Calculated properties

Compound	Space group	System	Method	Remark	Result
hexagonal ordered Mg2PtIn0.5Al0.5	P-6m2	-	GGA-PBEsol	-	calculated energy gap 0.0 eV
monoclinic Mg3RbCsSiAs4	P2	+3% [010]/[100] shear strain	r2SCAN meta-GGA	-	lowest optical phonon frequency at Γ (imaginary shown as negative) 42.03 1/cm; mean electronic dielectric constant ε∞ 6.271; polarization-averaged long-wavelength refractive index 2.504
SrPbFeNbO6	F-43m	-	GGA-PBEsol	not the ground state	E_form -2.2 eV atom⁻¹
trigonal LaSr	P-3m1	at the lattice parameters of CaLa	r2SCAN+SOC	-	calculated energy gap 0.0 eV